Crystal, Case, Method, Remark, Result
SiO2(101) surface (α-cristobalite) bearing 4.9 OH/nm² as single silanols, "reaction O-SiMe3* + SiH(NMe2)3 → O-SiH(NMe2)2* + SiMe3(NMe2) (inhibitor's displacement; following O-H* + SiMe3(NMe2) → O-SiMe3* + HNMe2; the grafted Si is bonded to one O of the surface), 1.63 nm² slab cell", rev-vdW-DF2//r²SCAN+rVV10, not checked against measurements; a higher saddle may lie on the way, activation barrier from the adsorbed state 2.52 eV; transition state energy with respect to the isolated reactants 1.61 eV; reverse activation energy from the adsorbed products 2.05 eV; overall energy barrier including desorption (largest rise from any state to a later one) 2.52 eV
free-standing (110) slab of polar orthorhombic (Pca21) HfO2 with 8 cation layers, "top and bottom surfaces each with 1 adsorbed HCl per 36 Å² cell, polar direction c", r²SCAN on r²SCAN+rVV10 geometries, not checked against measurements, "surface formation energy (mean of both faces, relative to the crystal and free HCl at 0 K) 0.62 J m⁻²; relative energy (references: bulk monoclinic P21/c and free HCl, 0 K) 237.0 meV per cation; bulk energy difference ΔE, parent phase minus monoclinic (P21/c) phase 61.7 meV per cation; [E(slab + n HCl) − E(bare slab) − n E(HCl)]/n -2.748 eV"